Simulation summary

GGA-PBEsol predicts that Ge2BiSb3Te2Se6 (Cm) has an average distance between Te and its 2 nearest neighbours of 2.923 Å and an average distance between Se and its 2 nearest neighbours of 2.721 Å.